Compound  Case  Theory  Remark  Result
orthorhombic inverse perovskite Sr3SiO(010)/tetragonal RbAlF4(001) interface  -  r2SCAN+rVV10 with HSE06 band edges  -  valence offset (film less substrate) 8.34 eV; conduction offset (film less substrate) -0.64 eV
Zr on diamond(100)  -  r2SCAN meta-GGA  -  interface energy 2.16 J/m²
Pm-3m LaAlO3(110) on P21/m PbTi3O7(100)  -  r2SCAN+rVV10 with HSE06 band edges  -  valence offset (film less substrate) -0.15 eV; conduction offset (film less substrate) 1.43 eV
amorphous Al2O3/crystalline HfTaN2 interface, with 2 O/nm² at the interface  -  r2SCAN meta-GGA  a learned potential made the glass; this method failed its lab check  effective work function 5.282 eV
film of rhombohedral NiS(11-20) on cubic TaC(100)  -  r2SCAN+rVV10  -  work of separation 2.08 J/m²; shortest distance across 1.90 Å; contact potential 2.08 eV
film of cubic CuI(110) on trigonal CuScS2(11-20)  -  r2SCAN+rVV10  -  work of separation 0.44 J/m²; shortest distance across 2.17 Å; interface dipole 0.80 eV
Sn_In at the TiN(001)/InP(001) interface  1.43×10¹⁴ per cm²  HSE06 hybrid DFT  the reference site may not be converged; an idealized interface; the same calculation in r2SCAN failed its lab check on Si and Ge  segregation energy (from the interior of InP) -0.60 eV
film of tetragonal K2MgH4(001) on scheelite-type SrZnF4(001)  -  r2SCAN+rVV10  -  work of separation 0.48 J/m²; shortest distance across 2.56 Å; interface dipole -1.26 eV
I4/mmm Ca4P2O(001) on Pnma SrIn2O4(001)  -  r2SCAN+rVV10 with HSE06 band edges  -  valence offset (film less substrate) 2.81 eV; conduction offset (film less substrate) 1.36 eV
NiRe on amorphous ZrO2  -  r2SCAN with HSE06 band edges  a learned potential made the glass; doubtful  hole barrier 3.549 eV
orthorhombic Ag2O3(010)/t-HfO2(001) interface  -  r2SCAN+rVV10 with HSE06 band edges  -  valence offset (film less substrate) 0.88 eV; conduction offset (film less substrate) -3.72 eV
amorphous HfSiO4/crystalline Mo3NbN4 interface  -  r2SCAN meta-GGA  a learned potential made the glass  work function of the parted electrode 3.467 eV; unrelaxed work of separation 1.168 J/m²
cubic Ge(110)/tetragonal InGaAs2(100) [zincblende (110)] interface  -  r2SCAN+rVV10 with dielectric-dependent hybrid r2SCAN band edges  not checked against measurements  valence offset (film less substrate) 0.40 eV; conduction offset (film less substrate) 0.42 eV
TiP on ZnO(10-10)  -  r2SCAN meta-GGA  -  interface energy -0.97 J/m²
film of cubic HfO2(110) (distorted by relaxation) on tetragonal MoO2(100)  -  r2SCAN+rVV10  an idealized interface; this method failed its lab check  inverse interface capacitance with frozen ions 3.9 m²/F; added equivalent oxide thickness with frozen ions 1.4 Å
PtSe2 on HfS2  -  r2SCAN+rVV10 with HSE06 band edges  -  electron barrier from the lower sheet into the upper 0.718 eV